{"formula": "monoclinic hafnium oxide", "case": "F substituting for O neighboring interstitial H, charge 0, on the O site with 3 Hf at 2.04 to 2.14 Å, atom: Hf with 1 H at 2.00 Å, 6 O at 2.08 to 2.24 Å and 1 F at 2.19 Å, 2.0 Å from the defect", "xc": "r2SCAN", "Bader charge of Hf (ground state) [e]": 2.60, "change in the Bader charge of Hf (from the perfect crystal) [e]": -0.05}